We ran RPBE//rev-vdW-DF2 on NO adsorbed on the MeCp-precovered Rh(111) surface (1.9 MeCp/nm²) (1.57 nm² cell) (remark: the same calculation in rev-vdW-DF2 missed its lab check on clean surfaces; the clean surface's cell may differ in width) and found that its adsorption energy penalty vs. the clean surface (positive = weaker binding) is 0.05 eV.
When MoO2(acac)2 adsorbed on Mo(321) precovered with 1.2 acac per nm² (1.67 nm² cell, acac: acetylacetonate) is calculated with rev-vdW-DF2 (remark: this method missed its lab check on clean surfaces; an adsorbed state may be short-lived), the adsorption energy penalty vs. the clean surface (positive = weaker binding) is 1.00 eV.
We ran optB88-vdW//rev-vdW-DF2 on OH adsorbed on Ir(111) precovered with 3.1 acac per nm² (1.61 nm² cell, acac: acetylacetonate) (remark: the same calculation in rev-vdW-DF2 missed its lab check on clean surfaces; the layer rearranges into a lower form than its reference; an adsorbed state may be short-lived; the layer has a lower arrangement that the search missed; the search may have missed a lower arrangement of the layer; the clean surface's cell may differ in width) and found that its adsorption energy penalty vs. the clean surface (positive = weaker binding) is -0.02 eV.
We ran rev-vdW-DF2 on SiCl₄* on Ni/Si-terminated NiSi(111) with 1.9 EtCp/nm² (1.54 nm² cell) (remark: this method missed its lab check on clean surfaces; the clean surface's cell may differ in width) and found that its adsorption energy penalty vs. the clean surface (positive = weaker binding) is -0.05 eV.
When Si₂Cl₆ on nickel-terminated δ-Ni₂Si(100) (axes b < a < c) with a pre-existing CO coverage of 3.8 per nm² (1.05 nm² cell) is calculated with rev-vdW-DF2 (remark: this method missed its lab check on clean surfaces; it binds differently on the clean surface), the adsorption energy penalty vs. the clean surface (positive = weaker binding) is 0.45 eV.
We ran rev-vdW-DF2 on atomic N adsorbed on Ru(0001) precovered with 1.9 chd per nm² (1.59 nm² cell, chd: 1,3-cyclohexadiene) (remark: this method missed its lab check on clean surfaces; the clean surface's cell may differ in width) and found that its adsorption energy penalty vs. the clean surface (positive = weaker binding) is 0.08 eV.
We ran r2SCAN+rVV10//rev-vdW-DF2 on Al(CH₃)₃ adsorbed on the Al/Ni-terminated (110) surface of NiAl precovered with 3.0 Me-amd per nm² (1.64 nm² cell, Me-amd: N,N'-dimethylacetamidinate) (remark: the same calculation in rev-vdW-DF2 missed its lab check on clean surfaces; the clean surface's cell may differ in width; it binds differently on the clean surface) and found that its adsorption energy penalty vs. the clean surface (positive = weaker binding) is 0.57 eV.
When Si₂H₆ adsorbed on a silicon-terminated Mo₃Si(110) slab precovered with 8.9 chlorine atoms per nm² (1.35 nm² cell) is calculated with optB88-vdW//rev-vdW-DF2 (remark: the same calculation in rev-vdW-DF2 missed its lab check on clean surfaces; an adsorbed state may be short-lived; an adsorbate has partly split; it binds differently on the clean surface), the adsorption energy penalty vs. the clean surface (positive = weaker binding) is 1.19 eV.
We ran rev-vdW-DF2 on SiH2I2 adsorbed on Si-terminated NbSi2(10-12) precovered with 7.8 CH3O per nm² (1.53 nm² cell) (remark: this method missed its lab check on clean surfaces; the surface itself rearranges; it may split as it lands; an adsorbate has partly split; an adsorbed state may be short-lived; it binds differently on the clean surface) and found that its adsorption energy penalty vs. the clean surface (positive = weaker binding) is 1.19 eV.
When SiHCl2 adsorbed on Si-terminated MnP-type RhSi(011) (axes b < a < c) precovered with 4.4 CH2CHCH2 per nm² (1.58 nm² cell) is calculated with rev-vdW-DF2 (remark: this method missed its lab check on clean surfaces; the layer rearranges into a higher form than its reference, and a lower one may exist; an adsorbed state may be short-lived), the adsorption energy penalty vs. the clean surface (positive = weaker binding) is 1.05 eV.
When SiH₃CH₃* on Co/Si-terminated CoSi(100) bearing 1.3 pre-adsorbed N,N′-diisopropylacetamidinate (iPr-amd) ligands per nm² (1.56 nm² cell, iPr-amd: N,N'-diisopropylacetamidinate) is calculated with rev-vdW-DF2 (remark: this method missed its lab check on clean surfaces; it may split as it lands; the clean surface's cell may differ in width), the adsorption energy penalty vs. the clean surface (positive = weaker binding) is 0.09 eV.